First-principles data

GaAl2N2Sb [I-4m2], on the lattice of GaAl2N2As | DFT-HSE06 | theoretical band gap 0.00 eV
Cd3SeS2 [Cmc21] | DFT-HSE06 | theoretical band gap 2.00 eV
ZrRhPdAu [Pmmm], +1.6% uniaxial strain along [010] | rev-vdW-DF2 | theoretical band gap 0.00 eV
triclinic NaAgHgGeSSe<sub>3</sub> [P1, #1] | r2SCAN+D3(BJ) | theoretical band gap 0.63 eV
triclinic Mo<sub>2</sub>O<sub>2</sub>IBr<sub>3</sub> [P1, #1] | PBEsol+DMFT | theoretical band gap 0.00 eV
orthorhombic niobium monosulfide [Pnma, #62], in the VS lattice | HSE12 | theoretical band gap 0.00 eV
triclinic BaAg<sub>2</sub>GeSSe<sub>3</sub> [P1, #1], [100] axis strained by +2%, remaining dimensions unchanged | DFT-HSE06 | theoretical band gap 1.23 eV
tetragonal PdNi<sub>2</sub>ZnCd<sub>2</sub> [I4mm, #107] | vdW-DF3-opt1 | theoretical band gap 0.00 eV